Calculated properties

crystal & space group & system & theory & remark & result & experimental value \\
\hline
D022 titanium trialuminide & - & molybdenum substituting for aluminum (site 2 of 2), 1 in 27 & r2SCAN & - & density of states within about 0.4 eV of the Fermi level 0.466 states/eV per atom & - \\
tin arsenide & - & (100) surface slab, about 8 Å thick, with Ga for the outermost Sn & r2SCAN & doubtful & density of states within about 0.2 eV of the Fermi level 0.340 states/eV per atom & - \\
monoclinic ordered Ba0.2Ca0.8Te & C2/m & (100) surface, 13.1 Å film & PBEsol & - & electron affinity 3.68 eV & - \\
Hg4Zn3Te7 & Cm & Al substituting for Hg (site 4 of 4), 1 in 12 & r2SCAN & - & calculated gap between filled and empty levels 0.000 eV & - \\
orthorhombic LaRhSi2 (lanthanum rhodium silicide) & Cmcm & (001) surface, 4.2 Å film & PBEsol & - & density of states within about 0.2 eV of the Fermi level 0.889 states/eV per atom & - \\
Ta5Ti3C8 & C222 & - & r2SCAN & - & lattice constant a 6.249 Å; lattice constant b 8.828 Å; lattice constant c 6.243 Å & - \\
cubic KRbU2O6 (potassium rubidium uranium oxide) & Fm-3m & - & PBE0 & - & calculated band gap 4.24 eV & - \\
hexagonal intermetallic MgScNi & P-62m & - & PBEsol & - & volume 17.1 Å³ per atom & - \\
monoclinic scandium digermanide & C2/c & neutral germanium monovacancy (site 1 of 3), 48-atom cell & PBEsol & - & density of states within about 0.4 eV of the Fermi level 0.435 states/eV per atom & - \\
ramsdellite TiO2 & Pnma & Se substituting for O (site 1 of 2), 1 in 16 & r2SCAN & - & substitution energy 4.91 eV & - \\
monoclinic FeNiSe4 (iron nickel selenide) & P21/c & (010) surface, 11.6 Å film & PBEsol & - & mean distance to the nearest neighbour 2.328 Å; distance between the film's outermost nuclei 10.19 Å; shortest distance between two atoms 2.241 Å & - \\
triclinic bismuth tetratitanate & P-1 & - & DSH & - & calculated widest gap near the Fermi level 4.396 eV; calculated gap between filled and empty levels 4.396 eV & Bi2Ti4O11 (monoclinic, C2/c): optical gap = 3.24 eV (powder, UV-Vis diffuse reflectance) \\
cubic intermetallic MgRuNiGa & F-43m & (110) surface, 4.2 Å film & BEEF-vdW & - & density of states within about 0.2 eV of the Fermi level 1.229 states/eV per atom & - \\
triclinic intermetallic Zn2GaMg & P-1 & - & r²SCAN+D3(BJ) & - & volume 16.1 Å³ per atom & - \\
tetragonal intermetallic Au2AgAl & P4/mmm & - & PBEsol & - & density of states within about 0.2 eV of the Fermi level 0.268 states/eV per atom; shear modulus (Hill average) 29.59 GPa; Young's modulus (Hill average) 82.96 GPa; elastic constant C11 158.0 GPa; elastic constant C12 134.6 GPa; elastic constant C13 132.7 GPa & - \\
ScNi2Al & Fm-3m & (110) surface, 4.2 Å film & r2SCAN & - & mean distance to the nearest neighbour 2.444 Å; distance between the film's outermost nuclei 2.603 Å; shortest distance between two atoms 2.442 Å & - \\